Simulation summary

1. MnVAsP in P3m1, at 3 GPa: DFT (PBEsol) lattice constant a 3.165 Å, lattice constant c 6.108 Å, density 6.637 g/cm³, mean distance to the nearest neighbour 2.335 Å, shortest distance from V to its first shell of neighbours 2.376 Å, longest distance from V to its first shell of neighbours 2.471 Å
2. InB₇N₈ in Imm2: PBE+D3(BJ) (remark: doubtful: the gap is so narrow that the bands may be inverted) mean electron mass 0.85 electron masses
3. Ti₄CN₃ in R-3m, +0.75% biaxial strain in the (0001) plane: DFT (PBEsol) lattice constant a 3.012 Å, lattice constant c 29.17 Å, density 5.336 g/cm³, mean distance to the nearest neighbour 2.116 Å, shortest distance from Ti to its first shell of neighbours 2.111 Å, longest distance from Ti to its first shell of neighbours 2.141 Å
4. PbSiGe₂ in P-4m2: r2SCAN meta-GGA volume 26.0 Å³ per atom
5. Sr₂PbTiO₆ in Fm-3m: DFT-LDA volume 13.2 Å³ per atom
6. BiVAs2Cl2 in Pm: optB88-vdW+U net moment 0.44 μB per atom
7. KBi4O6I in P6/mmm: DFT (PBEsol) density 5.993 g/cm³, mean distance to the nearest neighbour 2.352 Å, lattice constant a 6.023 Å, lattice constant c 9.682 Å, mean distance from the Bi site to its 3 nearest neighbours 2.075 Å
8. WReS4, sheet: DFT (PBE) density of states within about 0.2 eV of the Fermi level 0.525 states/eV per atom